Simulation summary

compound, symmetry, case, theory, defect formation enthalpy ΔHf [eV]
CuGa5O8, F-43m, "neutral Ga vacancy defect (6-fold site), 28-atom cell, from the pure elements", DFT (PBEsol), 4.32